First-principles data

With r2SCAN, we obtain for tetragonal SrRhAgGe (P4/nmm) an interband contribution to ε_2 at 0.5 eV of 22, an interband contribution to ε_2 at 0.75 eV of 27, an interband contribution to ε_2 at 1 eV of 18, an interband contribution to ε_2 at 1.25 eV of 17, an interband contribution to ε_2 at 1.5 eV of 17 and an interband contribution to ε_2 at 2 eV of 12. Calculations on NiSeS (P3m1) with r²SCAN+rVV10 yield a N(E_F) of 0.42 per eV per atom. Calculations on monoclinic Li3Tl2RhO6 (C2/m) with r2SCAN yield a NN Li–O separation of 2.00 Å, a NN Rh–O separation of 2.03 Å and a NN Tl–O separation of 2.28 Å. Calculations on K3Cu2PdF9 (P4/mmm) with r²SCAN+U yield a NN Cu–F separation of 1.89 Å, a NN Pd–F separation of 2.09 Å and a NN K–F separation of 2.81 Å. Calculations on monoclinic PtSnS4 (C2/m) with HSE06 yield a computed electronic band gap of 1.95 eV. With r2SCAN, we obtain for LaIrPH (P4/nmm) an interband contribution to ε_2 at 3 eV of 15 and an interband contribution to ε_2 at 5 eV of 7.5. With r²SCAN+rVV10, we obtain for triclinic C12H12F12 (P-1) an electron occupation of the 2p subshell per carbon atom of 2.5, a VBM-referenced center of mass of the occupied C 2p partial DOS of -4.11 eV, an electron occupation of the 1s subshell per hydrogen atom of 0.7, a VBM-referenced center of mass of the occupied H 1s partial DOS of -3.40 eV, an electron occupation of the 2p subshell per fluorine atom of 5.3 and a VBM-referenced center of mass of the occupied F 2p partial DOS of -4.53 eV. Calculations on monoclinic Sc2Pt2Ga3Si (Cm) with r2SCAN yield an absorption cross section per unit volume of a small sphere in water from 400 to 700 nm of 13 μm²/μm³ and an absorption cross section per unit volume of a small sphere in water from 700 to 1350 nm of 4.8 μm²/μm³.